Simulation summary

Crystal; Symmetry; Case; Theory; Remark; Result
Ru2Al3; I4/mmm; randomly distributed Al_Ru substitutional defects, 3.0 per 100 lattice sites, or 8% of the Ru sites; DFT (PBEsol); -; "shortest distance from Ru to the nearest Ru 2.98 Å; shortest distance from Ru to the nearest Al 2.46 Å; shortest distance from Al to the nearest Al 2.59 Å"
amorphous Ru35Si65 (a-Ru35Si65); -; melt-quenched; DFT (PBEsol); a learned potential made the glass; "shortest distance from Ru to the nearest Ru 2.74 Å; shortest distance from Ru to the nearest Si 2.22 Å; shortest distance from Si to the nearest Si 2.25 Å"
RuSi; Pm-3m; antisite disorder, long-range order parameter 0.75, where 1 is ordered and 0 random; DFT (PBEsol); "the lattice partly rebuilt itself on relaxing; a cell changed shape, which a film might not allow; not fully relaxed"; "shortest distance from Ru to the nearest Ru 2.43 Å; shortest distance from Ru to the nearest Si 2.25 Å; shortest distance from Si to the nearest Si 2.27 Å"